Simulation summary

Compound & Case & Functional & Remark & r(As_attacked–Se_leaving) [Å] & Separation between the As under attack and the incoming molecule's F [Å] & Distance between the attacking molecule's fluorine and the transferring hydrogen [Å] & Distance between the leaving-group selenium and the transferring hydrogen [Å] \\
\hline
amorphous phase of As$_2$Se$_3$ & reaction As-Se + HF → As-F + H-Se of one molecule with one As-Se bond, in the final state of the reaction at As in 3-fold Se coordination, cleaving a typical 2.4 Å bond to Se that linked 2 As at an angle of 100° & r²SCAN+rVV10 & a learned potential made the glass & 3.79 & 1.80 & 4.29 & 1.48 \\